Simulation summary

AcN (space group Fm3̄m) / HSE06 / calculated minimum direct band gap: 0.50 eV / calculated band gap with SOC: 0.24 eV / density: 9.56 g/cm³ / energy above the convex hull of competing phases: 22 meV/atom
Ge₁₇Se₃ (001) (space group Pmma) / r²SCAN / surface energy γ: 0.3 J/m²